DFT results

[N12] Cu2AlFeS4 (space group I-4) (remark: doubtful): energy of mixing from CuAlS2 and CuFeS2 in the I-42d structure = 45.60 meV/atom